α-quartz silicon(IV) oxide (P3₂21, no. 154), substitutional germanium impurity at the silicon site, charge -1, spin 1/2, about C1 symmetry, nucleus: O with 1 Si at 1.58 Å and 1 Ge at 1.81 Å, 1.81 Å from the atom with the most spin; DD-PBE0 on HSE06 geometries (remark: a lower, rearranged state exists); ¹⁷O A_iso: -55.4 MHz; ¹⁷O axial hyperfine parameter b with A∥ = a + 2b: -3.20 MHz; quadrupolar coupling constant χ of oxygen-17: -6.17 MHz; site spin magnetisation (Voronoi-cell integration): 0.023 electrons
monoclinic HfO2 (P21/c), Fe on Hf's site, charge -2, spin 2, about C1 symmetry, nucleus: O with 2 Hf at 1.98 to 2.05 Å and 1 Fe at 2.09 Å, 2.09 Å from the atom with the most spin; r2SCAN on HSE06 geometries (remark: in a test radical the isotropic part was over 25% off the all-electron value); ¹⁷O A_iso: -11.4 MHz; ¹⁷O axial hyperfine parameter b with A∥ = a + 2b: -1.63 MHz